formula  case  theory  remark  result
gaseous SnH2(PMe3)  name: dihydrido(trimethylphosphine)tin  G0W0@ωB97X-D3(BJ)//ωB97X-D3(BJ)  not checked against measurements  binding energy of occupied level 8, counted from the highest, with levels of like energy grouped 15.6 eV; binding energy of occupied level 9, counted from the highest, with levels of like energy grouped 16.0 eV; binding energy of occupied level 10, counted from the highest, with levels of like energy grouped 18.6 eV; binding energy of occupied level 11, counted from the highest, with levels of like energy grouped 23.2 eV; binding energy of occupied level 12, counted from the highest, with levels of like energy grouped 25.1 eV
gaseous AsH2(OMe)  name: methoxyarsine  G0W0@ωB97X-D3(BJ)//ωB97X-D3(BJ)  not checked against measurements  binding energy of occupied level 8, counted from the highest, with levels of like energy grouped 20.2 eV; binding energy of occupied level 9, counted from the highest, with levels of like energy grouped 22.6 eV; binding energy of occupied level 10, counted from the highest, with levels of like energy grouped 31.1 eV